[hybrid DFT (HSE06)] CoAlCl6, cobalt-site zinc in a sheet, 1 in every 4 substituted (remark: doubtful): electron affinity = 8.32 eV
[hybrid DFT (HSE06)] monoclinic Bi2Te2Se [P2_1/m], (100) surface, 12.3 Å thick film: electron affinity = 4.47 eV
[DFT (r2SCAN)] rhombohedral Al2B4N5P [R3], sheet, 2 layers thick (remark: doubtful): electron affinity = 4.15 eV
[HSEsol] hexagonal CaZnOS [P6_3mc], (11-20) surface, 7.5 Å thick film: electron affinity = 2.04 eV
[DFT (PBEsol)] trigonal RbScHgBr6 [P312], (11-20) surface, 3.5 Å thick film: electron affinity = 3.65 eV
[MVS] orthorhombic Sr2HfTe4 [Pbam], (010) surface, 13.1 Å thick film: electron affinity = 3.52 eV
[hybrid DFT (HSE06)] monoclinic TlHClBr [Cm], (010) surface, 7.5 Å thick film: electron affinity = 2.44 eV
[hybrid DFT (HSE06)] BaCuAs [P213], (001) surface, 9.9 Å film: electron affinity = 1.82 eV
[vdW-DF-C09] TiS2I2, sulfur-site antimony (site 1 of 2) in a sheet, 1 in every 12 substituted (remark: doubtful): electron affinity = 4.93 eV
[SCAN+rVV10] monoclinic Ag2HgSiS3Se [Cm], (010) surface, 3.9 Å thick film: electron affinity = 5.03 eV
[r2SCAN-L] monoclinic BiInTe3 [P2_1/m], sheet, 2 layers thick: electron affinity = 4.54 eV
[HISS+SOC] tetragonal NaAlI4 [I-4], (100) surface, 7.1 Å thick film: electron affinity = 2.08 eV
[DFT (PBEsol)] tetragonal FrInO2 [I-42d], (110) surface, 11.2 Å thick film: electron affinity = 3.22 eV
[hybrid DFT (HSE06)] Pd2Se3, neutral selenium on the palladium site in a sheet, 20-atom simulation cell: electron affinity = 4.28 eV
[DFT (PBEsol)] rhombohedral SrCaNCl [R3m], (11-20) surface, 7.5 Å thick film: electron affinity = 1.56 eV
[DFT-LDA] monoclinic InGa3TeSe3 [Cm], sheet, layer number N = 1 (remark: doubtful): electron affinity = 4.46 eV
[hybrid DFT (HSE06)] tetragonal In2AlAs2Sb [I-4m2], (100) surface, 8.6 Å thick film: electron affinity = 3.76 eV
[DFT (r2SCAN)] monoclinic La2Si2O7 [C2/m], (110) surface, 17.0 Å thick film: electron affinity = 1.05 eV
[optB88-vdW] trigonal Pb4Cd2Se5Te [P-3m1], (10-10) surface, 7.4 Å thick film: electron affinity = 4.15 eV
[DFT (PBEsol)] SrCuAs, (11-20) film, approximately 8 Å thick, indexed in the unit cell of the ordered structure: electron affinity = 3.06 eV
[r2SCAN+D3(BJ)-ATM] tetragonal FrLiMgTe2 [I-4m2], (100) surface, 6.9 Å thick film (remark: doubtful: the cells may differ in a second way, such as a distortion that only some of them made, so their differences needn't come from the stated change): electron affinity = 2.73 eV
[r2SCAN+D3(BJ)] monoclinic RhGaSe3 [P2_1/m], sheet, layer number N = 1: electron affinity = 4.71 eV
[DFT-LDA] tetragonal B2NP [P-4m2], (100) surface, 13.0 Å thick film: electron affinity = 5.08 eV
[N12] monoclinic InAl2P3 [Cc], (010) surface, 17.8 Å thick film: electron affinity = 3.89 eV
[DFT (r2SCAN)] monoclinic HgGeSe [P2_1/m], (010) surface, 9.9 Å thick film: electron affinity = 4.04 eV
[r2SCAN+D3(BJ)] trigonal Sb2Te3 [P-3m1], sheet, 2 layers thick: electron affinity = 4.19 eV
[hybrid DFT (HSE06)] trigonal Hf2TiSiC4 [P3m1], (11-20) surface, 5.1 Å thick film: electron affinity = 2.40 eV
[HSE06+D3] rhombohedral SiSbSe3 [R-3], sheet, layer number N = 1: electron affinity = 4.07 eV
[hybrid DFT (HSE06)] Ba2MgAsSb, (100) film, ca. 10 Å thick, in the ordered crystal's own setting, outermost Ba sites occupied by Sr: electron affinity = 2.65 eV
[DFT (PBEsol)] monoclinic ordered In0.6Al0.4P [Cm], (010) surface, 4.0 Å thick film: electron affinity = 3.76 eV
[rSCAN] monoclinic Ba2MgB2S6 [C2/m], (100) surface, 14.9 Å thick film: electron affinity = 2.52 eV
[mTASK] SrYCuSe3 [P21/m], (010) surface, 8.1 Å film: electron affinity = 1.91 eV